Computed values

compound & symmetry & case & method & volume [Å³ per atom] \\
\hline
KLu$_{2}$FeSe$_{6}$ & R-3, no. 148 & - & r2SCAN meta-GGA & 28 \\
TiSTe & P-6m2, no. 187 & pressure: 3 GPa & r2SCAN+D3(BJ) & 21 \\
Cs$_{2}$RbAlCl$_{6}$ & Fm-3m, no. 225 & - & r2SCAN+D3(BJ) & 31 \\
Ti2TaNbRu4 & P4/mmm & - & r2SCAN meta-GGA & 15 \\